Calculations on dissociative electron ionisation of an isolated AsCl molecule into As⁺, neutral Cl and 2 outgoing electrons with ωB97M-V//ωB97X-D3(BJ) (remark: not checked against measurements; an atom's spin-orbit lowering may be too small) yield a thermodynamic energy threshold E_thr at 0 K of 12.79 eV.
With r2SCAN, we obtain for an O atom (bonded to 2 Ga and 1 Zn; 3.45 Å from the defect) at an O vacancy (charge 0; the missing O was bonded to 1 Ga and 2 Zn; nearest metals Ga at 1.4 Å, Zn at 1.6 Å, Zn at 2.2 Å, Ga at 3.1 Å and Ga at 3.5 Å) in amorphous Ga-Zn oxide (Ga:Zn = 1:1) (remark: not checked against measurements; a learned potential made the glass; with the core hole its sign may differ) an initial-state O 1s core-level binding energy shift relative to the O average in the defect-free film of 0.07 eV and an initial-state O 1s core-level binding energy shift relative to the same atom in the defect-free structure of -0.06 eV.
With HSE06, we obtain for O_i in a-In-Ga-Zn-O (In:Ga:Zn = 10:1:1) (site hosting a peroxide anion at net defect charge 0, cation–O distances 2.00 Å (Zn) and 2.14 Å (In) for one atom, 2.17 and 2.41 Å (both In) for the other) (remark: a learned potential made the glass; not checked against measurements, and a related check on crystals missed; a single hole may be bound too weakly; one site in one model; a lower form of another sort isn't counted) a correlation energy U including structural relaxation of -0.74 eV.
With HSE06 on r2SCAN geometries, we obtain for an O atom (bonded to 2 In and 1 Zn; 3.36 Å from the defect) at an O vacancy holding one H (charge +1; as H on metal; the missing O was bonded to 1 In, 1 Ga and 2 Zn; nearest metals Zn at 1.8 Å, In at 2.2 Å, Zn at 2.3 Å, Zn at 3.0 Å and Ga at 3.1 Å) in amorphous InGaZnO4 (cooled at 3 K/ps) (remark: such values missed their lab check; a learned potential made the glass) a C_Q(¹⁷O) of 4.62 MHz.
Calculations on an isolated pair of neutral Mo and Tl atoms (lowest electronic state found, spin-unrestricted) with scalar-relativistic Hartree-Fock (remark: unlike r2SCAN's) yield a number of excess majority-spin electrons at a distance of 1.3 Å of 3, a number of excess majority-spin electrons at a distance of 1.4 Å of 3, a number of excess majority-spin electrons at a distance of 1.8 Å of 5, a number of excess majority-spin electrons at a distance of 2.2 Å of 7, a number of excess majority-spin electrons at a distance of 2.4 Å of 7 and a number of excess majority-spin electrons at a distance of 2.6 Å of 7.
Calculations on vacancy-compensated Ti-doped zinc-blende Al₀.₆₇Sc₀.₃₃N (Ti on 18.8% and vacancies on 6.25% of cation sites) (unstressed, disorder represented by a single Al₂₀Sc₁₆Ti₉N₄₈ quasirandom cell) with PBEsol (remark: not checked against measurements) yield an a-axis lattice constant of 4.566 Å.
Calculations on the point defect Fᵢ in 1T-HfS₂ (P-3m1, #164) (Δμi = 0 for all elements, relative to the elemental phases) with HSE06 (remark: a lower state may be missing; not checked against measurements) yield a defect formation energy with EF halfway between the VBM and CBM of -1.80 eV, a most stable charge state with the Fermi level at midgap of -1 e, a formation energy (charge +1, Fermi level at VBM) of -2.16 eV and a formation energy (charge -1, Fermi level at VBM) of -0.89 eV.
Calculations on Ca₅Au₂ intermetallic (C2/c, #15) (r2SCAN-relaxed structure, b < c < a) with HSE06 yield a resistivity-mean free path product ρλ in the constant-λ approximation (from the orientationally averaged conductivity) of 20.7 ×10⁻¹⁶ Ω m².
Calculations on the C_Al–Hᵢ pair in α-Al₂O₃ (charge +1, spin 1/2, about C1 symmetry, nucleus: Al with 6 O at 1.76 to 2.17 Å, 3.14 Å from the atom with the most spin) with PBEsol on HSE06 geometries (remark: this charge is never the stable one) yield a ²⁷Al CQ of 7.70 MHz and a spin density integrated over the atom's Voronoi cell of 0.009 electrons.
Calculations on the point defect Alᵢ in c-Si (charge +2, spin 1/2, about Td symmetry, nucleus: Si with 4 Si at 2.35 to 2.36 Å, 9.73 Å from the atom with the most spin, mean of 12 alike) with HSE06 (remark: the isotropic part lacks core polarization) yield a smallest-magnitude principal value of the ²⁹Si hyperfine tensor of -2.09 MHz, an intermediate-magnitude principal value of the ²⁹Si hyperfine tensor of -2.18 MHz and a ²⁹Si HF tensor principal value Aii (largest in magnitude) of -2.95 MHz.
With r2SCAN, we obtain for diffusion of interstitial iron in 4H-SiC (path: the lowest for long-range travel within one plane, charge 0) (remark: not checked against measurements) a diffusion barrier of 2.11 eV.
With HSE06 ΔSCF on r2SCAN+rVV10 geometries, we obtain for a C atom (in C6H17N2OZr; bonded to 3 H and N; C-N 1.44 Å) of the adsorbed product of the step O-Zr(NEtMe)3* + H2O → O-Zr(NEtMe)2(OH)* + HNEtMe (earlier: Zr(NEtMe)4 binds at O-H and loses NEtMe as HNEtMe) on SiO₂(101) (α-cristobalite, single SiOH: 4.9 nm⁻²) (at a coverage of 0.61/nm²) (remark: not checked against measurements; the product may have lower forms) a ΔBE(C 1s) vs. C bonded to 3 H and N in Zr(NEtMe)4(g) of -0.05 eV.